Computed values

## (11-20)-oriented ordered SnSi1.5Ge0.5C2 surface [R3m], thickness t = 3.4 Å
DFT (PBEsol) results
average nearest-neighbor distance: 1.926 Å
slab thickness d between the centres of the outermost atoms: 3.064 Å
minimum distance between any two atoms: 1.756 Å

## Fe2CoNi [P4/mmm], (110) surface, 6.2 Å film
DFT (PBE) results
average nearest-neighbor distance: 2.411 Å
slab thickness d between the centres of the outermost atoms: 4.190 Å
minimum distance between any two atoms: 2.353 Å

## (001)-oriented rutile osmium(IV) oxide surface, thickness t = 9.6 Å
DFT (PBEsol) results
average nearest-neighbor distance: 1.910 Å
slab thickness d between the centres of the outermost atoms: 7.724 Å
minimum distance between any two atoms: 1.836 Å

## ZrTiTe3Se, sheet
DFT (PBE) results
average nearest-neighbor distance: 2.710 Å
separation of the outermost nuclei along the surface normal: 3.664 Å
lattice parameter a: 3.803 Å
cell length b: 6.638 Å
average distance between Se and its 3 nearest neighbours: 2.600 Å
average distance between Te and its 3 nearest neighbours: 2.864 Å

## (11-20)-oriented ordered ZnSe0.8Te0.2 surface [R3m], thickness t = 4.0 Å
DFT (LDA) results
average nearest-neighbor distance: 2.364 Å
slab thickness d between the centres of the outermost atoms: 2.845 Å
minimum distance between any two atoms: 2.341 Å

## 10H-lead diiodide [P3m1], 2D sheet, 2-layer slab
PBE+D3(BJ) results
average nearest-neighbor distance: 3.242 Å
separation of the outermost nuclei along the surface normal: 10.80 Å
mean interlayer d-spacing: 7.002 Å

## (101)-oriented AuTl2 surface [I4/mcm], thickness t = 8.9 Å
DFT (PBEsol) results
average nearest-neighbor distance: 2.882 Å
slab thickness d between the centres of the outermost atoms: 7.611 Å
minimum distance between any two atoms: 2.790 Å

## (11-20)-oriented In2Bi surface [P-6m2], thickness t = 8.1 Å
DFT (PBEsol) results
average nearest-neighbor distance: 3.117 Å
slab thickness d between the centres of the outermost atoms: 5.465 Å
minimum distance between any two atoms: 3.000 Å

## (001)-oriented K3Cl2Br surface [Immm], thickness t = 20.7 Å
DFT (PBE) results
average nearest-neighbor distance: 3.172 Å
slab thickness d between the centres of the outermost atoms: 18.25 Å
minimum distance between any two atoms: 3.133 Å

## (11-20)-oriented ordered MgS0.5Se0.5 surface [R3m], thickness t = 8.3 Å
DFT (PBE) results
average nearest-neighbor distance: 2.439 Å
slab thickness d between the centres of the outermost atoms: 6.732 Å
minimum distance between any two atoms: 2.376 Å

## (001)-oriented rock-salt gallium mononitride surface, thickness t = 12.8 Å
DFT (PBE) results
average nearest-neighbor distance: 2.118 Å
slab thickness d between the centres of the outermost atoms: 10.69 Å
minimum distance between any two atoms: 2.089 Å

## (100)-oriented rutile hafnium dioxide surface [P42/mnm], thickness t = 7.2 Å
DFT (PBEsol) results
average nearest-neighbor distance: 1.996 Å
slab thickness d between the centres of the outermost atoms: 6.738 Å
minimum distance between any two atoms: 1.971 Å